DFT results

| Compound | Case | Method | Remark | Binding energy of F relative to a free F atom (positive if bound), Fermi level at the VBM of amorphous InGaZnO₄ [eV] | F binding energy with EF at midgap of a-InGaZnO₄ (free-atom reference, positive = bound) [eV] |
|---|---|---|---|---|---|
| substitutional N on the O site plus added F near the a-SiO₂/a-InGaZnO₄ heterointerface (interface model 2) | at a depth of 3.5 Å in amorphous InGaZnO₄ from interface 1 | r²SCAN | one site in one model; includes a wider rearrangement of the stack; an unsure charge correction; not checked against measurements | 8.21 | 5.35 |